Calculated properties

tetragonal CaRuSi₃ (No. 107)
functional: DFT-r2SCAN
modulus of the ruthenium nuclear quadrupole coupling e²Qq/h: 39.6 MHz
highest pure quadrupole resonance frequency of ruthenium: 11.9 MHz

orthorhombic NbTaW (No. 42)
functional: DFT-r2SCAN
modulus of the niobium nuclear quadrupole coupling e²Qq/h: 24.3 MHz
highest pure quadrupole resonance frequency of niobium: 3.93 MHz
Vzz(W): -7.93 ×10²¹ V/m²
W quadrupolar asymmetry parameter ηQ: 0.63